Simulation summary

1. a-InGaZnO$_{4}$ (low density, 5.24 g/cc), In atom (bonded to 5 O; to 6 O without the defect; 2.35 Å from the defect) at an O vacancy (charge +2; the missing O was bonded to 2 In and 1 Ga; nearest metals In at 2.4 Å, Ga at 2.5 Å, In at 2.6 Å, Ga at 3.2 Å and In at 3.4 Å): r²SCAN (remark: such values missed their lab check, which had only other elements; a learned potential made the glass) ¹¹⁵In C_Q 92 MHz, electric field gradient asymmetry parameter 0.89